Simulation summary

## TaRuO4 [#65]
RPA@r2SCAN results
ΔE_f: -2.04 eV atom⁻¹

## Li2AgBiI6 [#146]
r2SCAN results
softest optical mode frequency at q = 0 (negative if unstable): 18.01 1/cm
average high-frequency dielectric constant: 4.974
mean long-wavelength refractive index: 2.230
n_e − n_o: -0.154